DFT results

rSCAN predicts that ordered Mg₀.₂₅Zn₀.₇₅O (space group P4̄3m) (remark: doubtful: it includes the strain energy of another functional's geometry) has a ZnO–MgO mixing energy (F4̄3m endmembers as reference) of -7.266 meV per atom.